Computed values

amorphous InGaZnO4 of low density (5.24 g/cm³), In atom (bonded to 6 O; 2.73 Å from the defect) at interstitial H (charge -1; as a hydroxyl; nearest metals Zn at 2.7 Å, In at 2.7 Å, Ga at 3.0 Å, Ga at 3.1 Å and In at 3.2 Å) by DFT (r2SCAN) (remark: such values missed their lab check, which had only other elements; a learned potential made the glass; metals trap two of the electrons, and in HSE06 such forms are almost never as stable as charge +1; includes a lasting rearrangement of the glass) -> ¹¹⁵In C_Q 292 MHz, EFG asymmetry parameter η 0.48